First-principles data

amorphous InGaZnO4 cooled from the melt at 270 K/ps, Zn atom (bonded to 4 O; to 5 O without the defect; 3.71 Å from the defect) at an O vacancy holding one H (charge +1; as H on metal; the missing O was bonded to 1 In, 1 Ga and 2 Zn; nearest metals Ga at 1.9 Å, In at 2.2 Å, Zn at 2.3 Å, Zn at 2.5 Å and Zn at 3.6 Å); HSE06 on r2SCAN geometries (remark: such values missed their lab check; a learned potential made the glass; includes a lasting rearrangement of the glass); electric quadrupole interaction constant C_Q(⁶⁷Zn): 21.4 MHz